Calculated properties

1. Sc₂BiTe in R-3m: DFT-r2SCAN formation energy -1.07 eV per atom
2. GePN₃ in Cc: DFT-HSE06 calculated E_g (direct) 5.30 eV, calculated E_g (with SOC) 5.30 eV, D_calc 4.03 g cm⁻³, signed distance to the hull of all other phases (positive above) 34 meV/atom
3. ErCu₂Ga₂ in P4/nmm: DFT-r2SCAN ratio of the second-largest to the largest principal plasma energy 1, planar-surface α_s 33 %, T_vis (daylight, 10 nm thick film) 41 %, Q_LSP (−ε′/ε″) at 633 nm 1.08, reflectance at 633 nm 69 %, reflectance difference between polarizations at 633 nm 4 points
4. La₄GaTe₃(011) surface in P2/c: DFT-r2SCAN surface energy per unit area 0.69 J m⁻²
5. CuAl2-type Mn₂B(112) surface: DFT-r2SCAN surface energy per unit area 2.48 J m⁻²
6. CaIr₂P₂ in P3₂21, temperature: 600, carriers: electrons, doping: 19: AMSET, without screening, in r2SCAN with spin-orbit coupling electron mobility at 600 K (AMSET) 27 cm²/(V s), n-type Seebeck coefficient S (10¹⁹ cm⁻³, 600 K, AMSET) -231 uV/K, AMSET-calculated power factor (PF) at 600 K, maximised over electron concentration 72.3 μW/(cm K²)
7. Mn₃WO₆ in R-3: DFT-HSE06 calculated band gap E_g 2.75 eV
8. Fe₅AlSi₄ in P4/mmm: r2SCAN, from the optical spectrum plasma frequency of the Drude term 4.09 eV
9. RbW₂O₆ in R3m: DFT-HSE06 maximum magnetic moment on an individual atom 0.25 μB, magnetization 0.09 T, magnetic energy difference ΔE = E_other − E_FM (lowest-energy other order) 2 meV per magnetic atom
10. Ti₂GaN MAX phase, gap: HSE06, wavelength: 248, period: 100, width: 30, height: 150: Meep, on PBEsol extinction ratio of the wire grid at 248 nm 35.0 dB, transmittance of the wire-grid polariser at a wavelength of 248 nm 46 %
11. ScMnGe in P-62m: DFT-r2SCAN magnetization M 0.00 μB/atom
12. ZnGaSnSb3 in Imm2: Meep, on r2SCAN+rVV10 extinction ratio of the wire grid at 193 nm 11.2 dB, transmittance of the wire-grid polariser at a wavelength of 193 nm 28 %